Crystal  System  Functional  Remark  Desorption energy of the etch product [eV]
YF₃(010) slab  reaction Y(Me2amd)* + 2 F* → Y vacancy + YF2(Me2amd)(g) (Me2amd = N,N'-dimethylacetamidinate) at a top Y atom (originally bonded to 8 F), surface unit cell of 1.66 nm²  RPBE//r²SCAN+rVV10  not checked against measurements  2.13